Calculations on the reaction O-H* + B2H6 → O-B2H5* + H2 on dried amorphous SiO2 with 1.4 × 10¹⁴ free OH/cm² and strained, exposed surface Si (1.45 nm² periodic slab, gas held at 10 Pa) with transition-state theory on optB88-vdW//r2SCAN+rVV10 (remark: r2SCAN+rVV10 missed its lab check on sticking probabilities; one patch of a glass that a learned potential made; other bonds change too; the slab has a lower form; with estimated vibrations) yield a log10(net TOF / s⁻¹) at 150 °C, without competing reactions of -6.9, a log10(net TOF / s⁻¹) at 250 °C, without competing reactions of -5.4, a log10(net TOF / s⁻¹) at 350 °C, without competing reactions of -4.3 and a log10(net TOF / s⁻¹) at 450 °C, without competing reactions of -3.5.
Calculations on the reaction O-[C5H13O2Si]* + MoO2Cl2 → O-MoO2Cl* + [C5H13O2Si]Cl* at a full inhibitor layer of trimethoxy(propyl)silane (bound by Si(nPr)(OMe)3 + H* → SiC5H13O2* + CH4O; 2.5 per nm²), less one molecule per cell, on amorphous HfO2 with 6.7 OH per nm² (1.19 nm² cell) with ωB97M-V//r2SCAN+rVV10 (remark: not checked against measurements; one patch of a glass that a learned potential made) yield a transition-state energy referenced to the reactants at infinite separation of -0.06 eV, an activation barrier from the adsorbed state of 1.46 eV and a reaction energy to the adsorbed products, relative to the separated reactants of -1.00 eV.
Calculations on a C atom (in C2H6NSn; bonded to 3 H and N) of reacted Sn(NMe2)4 (split into C2H6NSn (on Si and Ti), 2 × C2H6N (on Ti) and C2H6N (on Si)) on bare C54-TiSi2(001) (coverage 0.64 per nm²) with r2SCAN on r2SCAN+rVV10 geometries (remark: the thin slab distorts; the surface is metastable, as it has a lower form; other products may be lower; the hole is probably overscreened in this small cell; a charge-transfer final state, so the main line may lie higher) yield a C Bader charge (core-hole state, incl. hole charge) of -0.73 e and a Bader electron gain ΔN of the adsorbate in response to core ionization (overestimates the transferred charge) of 0.63.
With CCSD(T)//PBE0-D3(BJ), we obtain for the gas-phase reaction NHNH → NHN + H (remark: not checked against measurements) a ΔH_rxn at 298 K of 266.2 kJ mol⁻¹.
Calculations on a Ga atom (bonded to 4 O; 2.71 Å from the defect) at an O vacancy holding one H (charge -1; as H on metal; the missing O was bonded to 3 In and 1 Ga; nearest metals In at 1.6 Å, In at 1.7 Å, In at 2.5 Å, In at 3.3 Å and In at 3.4 Å) in amorphous multicomponent oxide with In, Ga and Zn cations in a mole ratio of 4:1:1 with LAK on r2SCAN geometries (remark: such values missed their lab check; a learned potential made the glass; it may ionize in a larger cell; metals trap two of the electrons, and in HSE06 such forms are almost never as stable as charge +1) yield a ⁷¹Ga QCC (C_Q) of 22.0 MHz.
Calculations on Nb2B3 (Cmcm) (geometry optimized at the r²SCAN level, axis convention c < a < b) with PBEsol + Boltzmann transport with a constant mean free path (remark: the same calculation in r2SCAN missed its lab check) yield a n_H(295 K) from the magnitude of the mean Hall coefficient of 13.2 ×10²² cm⁻³ and a Hall-effect mobility at 295 K per nm of carrier mean free path of 0.441 cm2/V·s.
Calculations on an O atom (bonded to 2 In and 2 Ga; to 1 In and 2 Ga without the defect; 3.92 Å from the defect) at an O vacancy holding one H (charge +1; as H on metal; the missing O was bonded to 3 Ga; nearest metals Ga at 1.7 Å, Ga at 2.0 Å, Ga at 2.2 Å, Ga at 3.5 Å and Ga at 3.5 Å) in amorphous multicomponent oxide with In, Ga and Zn cations in a mole ratio of 1:3:2 with HSE06 on r2SCAN geometries (remark: such values missed their lab check; a learned potential made the glass) yield an oxygen-17 quadrupolar coupling C_Q of 2.28 MHz.
With LAK on r2SCAN geometries, we obtain for an In atom (bonded to 5 O; 3.97 Å from the defect) at an O vacancy (charge +2; the missing O was bonded to 2 Ga and 1 Zn; nearest metals Zn at 2.3 Å, Ga at 2.5 Å, Ga at 2.7 Å, In at 3.3 Å and Ga at 3.8 Å) in amorphous InGaZnO4 of low density (5.24 g/cm³) (remark: such values missed their lab check, which had only other elements; a learned potential made the glass; includes a lasting rearrangement of the glass) a C_Q(¹¹⁵In) of 157 MHz.
Calculations on the reaction ZrI4* + Si* → ZrI3* + SiI* on Si-terminated ZrSi2(021) (axes c < a < b) with rev-vdW-DF2 (remark: this method missed its lab check) yield a barrier height from the separately adsorbed reactants of 0.36 eV.
Calculations on an O atom (bonded to 4 In; 3.45 Å from the defect) at interstitial H (charge -1; as H on metal; nearest metals Ga at 1.5 Å, In at 2.3 Å, In at 2.9 Å, In at 3.1 Å and In at 3.3 Å) in amorphous In-Ga-Zn oxide (In:Ga:Zn = 2:1:1) with r²SCAN (remark: not checked against measurements; a learned potential made the glass; usually not the lowest form at this charge; includes a lasting rearrangement of the glass; without the cell's charged background, about 0.2 eV higher per unit of positive charge; with the core hole its sign may differ) yield an O 1s BE shift (initial state only) vs. mean O BE of the defect-free film of 0.02 eV and a ΔE_B(O 1s, initial state) with respect to the same site in the defect-free cell of 0.51 eV.
Calculations on gaseous Mo(NH3) (name: amminemolybdenum) with B2GP-PLYP-D3(BJ)//ωB97X-D3(BJ) (remark: a ground state's spin is unsure) yield an electronic energy of the S = 2 state relative to the S = 3 state of 0.20 eV.
With scalar-relativistic ωB97M-V, we obtain for a single gas-phase pair of neutral O and K atoms (unrestricted formalism, lowest electronic state obtained) (remark: unlike r2SCAN's) a net number of unpaired electrons at 0.15 Å of 1, a net number of unpaired electrons at 0.2 Å of 1, a net number of unpaired electrons at 0.25 Å of 1 and a net number of unpaired electrons at 0.3 Å of 1.
With rev-vdW-DF2//r2SCAN+rVV10, we obtain for the reaction Zr* + TMEDA(g) → Zr(TMEDA)* (TMEDA = tetramethylethylenediamine) at the added Zr atom (originally bonded to 6 F) on β-ZrF4(100) with one added ZrF4 unit (1.54 nm² cell) (remark: not checked against measurements) a reaction energy of ligand uptake of -2.38 eV.
With B2GP-PLYP-D3(BJ)//ωB97X-D3(BJ), we obtain for the electron-induced dipolar dissociation of gaseous Mo(O)HCl into O⁻ and rearranged MoHCl⁺ (remark: not checked against measurements) a thermodynamic energy threshold E_thr at 0 K of 13.59 eV.
Calculations on Al(CH3)2* + RhCl3* → Al(CH3)2Cl* + RhCl2* on RhAl(110) (Al/Rh termination) with optB88-vdW//rev-vdW-DF2 (remark: the same calculation in rev-vdW-DF2 missed its lab check; close to its periodic image, so may depend on the cell's size; no saddle, as the path falls straight to the products; the top lies below the separated reactants or products) yield an energy barrier of the proposed pathway from the isolated adsorbed reactants of -0.30 eV.
Calculations on the step HCl* + O* → OH* + Cl* on the (111) facet of Rh with optB88-vdW//rev-vdW-DF2 (remark: not checked against measurements) yield a ΔE_rxn (species adsorbed separately) of -1.18 eV.